Simulation summary

TaCoIr₂ (space group P4/mmm, no. 123) by DFT-r2SCAN => sizes of spin moments (with spin-orbit coupling, Co) 1.44 μB